According to the study of doping limits (r2SCAN, against HSE06's band edges), Sr2Ag2ZrS5 (space group C2/m) has a n-type doping limit below the conduction-band bottom of 0.17 eV. At the the study of doping limits (r2SCAN+rVV10, against HSE06's band edges) level, tetragonal SnMgK2Te4 (space group I-42m, tetragonal) shows a n-type doping limit below the conduction-band bottom of -0.21 eV, a p-type doping limit above the valence-band top of 0.24 eV and a higher doping limit of 0.24 eV. According to the study of doping limits (r2SCAN+rVV10, against HSE06's band edges), monoclinic HgAg2SiSeS3 (space group Cm, monoclinic) has a n-type doping limit below the conduction-band bottom of 0.49 eV and a p-type doping limit above the valence-band top of 0.20 eV. According to the study of doping limits (r2SCAN, against HSE06's band edges), orthorhombic Al2InN3 (space group Cmc21, orthorhombic) has a n-type doping limit below the conduction-band bottom of -0.60 eV, a p-type doping limit above the valence-band top of 0.35 eV and a lower doping limit of -0.60 eV.